Simulation summary

Q: What does r²SCAN give for Li2VO2(PO4) in Pna21?
A: The valence-band separation E_v1 − E_v2 is 0.00 eV.

Q: What does r²SCAN+rVV10 give for C6H13N3O2S in P-1?
A: The valence-band separation E_v1 − E_v2 is 0.08 eV.

Q: What does r²SCAN+rVV10 give for hexagonal antiperovskite Ba3BiN?
A: The valence-band separation E_v1 − E_v2 is 0.09 eV.

Q: What does r²SCAN+rVV10 give for CoTeBr in R3m?
A: The valence-band separation E_v1 − E_v2 is 0.08 eV.

Task: estimate the r²SCAN+rVV10 result for C15H12N2O4 in P-1.
Answer: valence-band separation E_v1 − E_v2 0.05 eV

Task: estimate the r²SCAN result for Ga5As2PS3 in Pmm2.
Answer: valence-band separation E_v1 − E_v2 0.02 eV

Task: estimate the r²SCAN+rVV10 result for Cs4AgBr2Cl in P2/m.
Answer: valence-band separation E_v1 − E_v2 2.31 eV

Task: estimate the r²SCAN+rVV10 result for C18H17FO4 in P-1.
Answer: valence-band separation E_v1 − E_v2 0.07 eV

Task: estimate the r²SCAN+rVV10 result for CsKNa2I4 in P2/m.
Answer: valence-band separation E_v1 − E_v2 0.00 eV

Task: estimate the r²SCAN+rVV10 result for C12H8N2O4Se in C2/c.
Answer: valence-band separation E_v1 − E_v2 0.14 eV

Task: estimate the r²SCAN result for HgSc(CO3)2 in P-1.
Answer: valence-band separation E_v1 − E_v2 0.28 eV

Task: estimate the r²SCAN result for CsK(NO3)2 in C2/c.
Answer: valence-band separation E_v1 − E_v2 0.00 eV

Q: What does r²SCAN+rVV10 give for C6H17AsN2O5 in P-1?
A: The valence-band separation E_v1 − E_v2 is 0.00 eV.

Q: What does r²SCAN give for polonium(IV) oxide in Fm-3m?
A: The valence-band separation E_v1 − E_v2 is 2.31 eV.

Q: What does r²SCAN+rVV10 give for dibismuth triselenide in P21/m?
A: The valence-band separation E_v1 − E_v2 is 0.25 eV.

Task: estimate the r²SCAN+rVV10 result for Na(NH3)2Br in C2/c.
Answer: valence-band separation E_v1 − E_v2 0.01 eV

Task: estimate the r²SCAN result for Pb4Zr2Ta2O13 in P1.
Answer: valence-band separation E_v1 − E_v2 0.01 eV

Task: estimate the r²SCAN+rVV10 result for Rb2K2SI2 in I4/mmm.
Answer: valence-band separation E_v1 − E_v2 0.00 eV

Q: What does r²SCAN give for CsAc(SO4)2 in P21/m?
A: The valence-band separation E_v1 − E_v2 is 0.00 eV.

Q: What does r²SCAN+rVV10 give for Rb2TiP2 in Ibam?
A: The valence-band separation E_v1 − E_v2 is 0.83 eV.

Q: What does r²SCAN+rVV10 give for C2H18F6N8O2Si in P-1?
A: The valence-band separation E_v1 − E_v2 is 0.19 eV.

Task: estimate the r²SCAN+rVV10 result for AgCd2AlSe4 in I-42m.
Answer: valence-band separation E_v1 − E_v2 0.11 eV

Q: What does r²SCAN+rVV10 give for Li2MgHgI6 in R3?
A: The valence-band separation E_v1 − E_v2 is 0.02 eV.

Q: What does r²SCAN give for BaNiS2 in Cmcm?
A: The valence-band separation E_v1 − E_v2 is 0.37 eV.